IrSiY (P4/nmm, no. 129)
functional: r2SCAN
electrons per atom (filled shells, Y 4d): 2.2
band centre from the Fermi level (filled shells, Y 4d): -2.30 eV
electrons per atom (filled shells, Ir 5d): 8.0
band centre from the Fermi level (filled shells, Ir 5d): -3.64 eV
electrons per atom (filled shells, Si 3p): 2.9
band centre from the Fermi level (filled shells, Si 3p): -3.78 eV